| formula | symmetry | system | functional | remark | E_f [eV per atom] |
|---|---|---|---|---|---|
| Cu2VS4 | P-42m | - | LDA | - | -0.6 |
| InSbS4 | P2/m | sheet, 1 layer | LDA | doubtful: it includes the strain energy of another functional's geometry | -0.3 |
| Sc2ZrPd | P4/mmm | - | r2SCAN | - | -0.5 |
| Ag2TlAlS4 | I-4 | - | HSE06 | - | -0.5 |
| PtCo2RuAl4 | I4/mmm | - | PET-OMat-S (machine-learned potential) | - | -0.7 |
| HfTi2Ir2PdZnIn2 | Amm2 | - | r2SCAN | - | -0.7 |
| PbSnS2 | P-3m1 | - | r2SCAN | - | -0.5 |
| Mo2Pt4Ni3 | C2/m | - | r2SCAN | - | -0.2 |
| Hf3Ti4CN6 | R3m | - | PET-OMAD-S (machine-learned potential) | - | -1.8 |
| Sn2Ge7Si3 | Cm | - | PBEsol | - | 0.1 |
| CaRuAsF | P4/nmm | - | PBEsol | - | -1.9 |
| In2Sn5 | Immm | - | WC | doubtful: it includes the strain energy of another functional's geometry | 0.0 |
| BaSrAl4O8 | P1 | - | GAM | - | -2.6 |
| V2IrTe6 | C2/m | - | MACE-MPA-0 (machine-learned potential) | - | -0.3 |
| Ba2ZnAsSb | P2_1/m | - | HSE06 | - | -1.0 |
| Mg5Zr4 | I4/mmm | - | r2SCAN | - | 0.0 |
| OsSbTe | P2_1/c | - | MS-PBEl | doubtful: it includes the strain energy of another functional's geometry | -0.1 |
| In3GaSe2S2 | Pm | sheet, 1 layer | SevenNet-0+D3(BJ) (machine-learned potential) | - | -0.5 |
| Ti2GaC | R3m | - | r²SCAN+SOC | doubtful: it includes the strain energy of another functional's geometry | -0.9 |
| Ge4Sn3Si3C6 | Cm | - | HSE06 | doubtful: it includes the strain energy of another functional's geometry | 0.5 |
| TaAu4 | I4/mmm | - | r2SCAN | - | -0.1 |
| Sr2CaP4 | Fdd2 | - | MACE-MPA-0 (machine-learned potential) | - | -0.9 |
| GeO | Imm2 | sheet, 1 layer | r²SCAN+rVV10 | - | -1.1 |
| Al2B2P3As | P3m1 | - | HSE06 | - | -0.2 |